Computed values

| Compound | Case | Theory | Remark | Barrier for the wall to step through the defect (easier direction) [eV] | Barrier for the wall to step through the defect (harder direction) [eV] | Highest overall climb for the wall to pass the defect (easier direction) [eV] | Highest overall climb for the wall to pass the defect (harder direction) [eV] | Barrier for the same area of wall without the defect [eV] |
|---|---|---|---|---|---|---|---|---|
| P in place of N at the 180° domain wall on (10-10) in wurtzite AlN | the zigzag inversion boundary IDB*, charge 0, one defect per 185 Å² of wall, wall moving held flat | PBEsol on r2SCAN+rVV10 geometries | not checked against measurements | 5.453 | 5.548 | 5.630 | 5.648 | 5.594 |